[r2SCAN+rVV10] Ag3RhCl8 (C222): volume per atom = 23.6 Å3/atom
[r2SCAN] Ti8Si2C3N3 (P-3m1): volume per atom = 11.2 Å3/atom